formula	symmetry	case	theory	remark	substitution energy [eV]
MoP2	Cmc21	Cd dopant on a Mo site, 1 out of 12	r2SCAN+SOC	doubtful: it includes the strain energy of another functional's geometry	4.28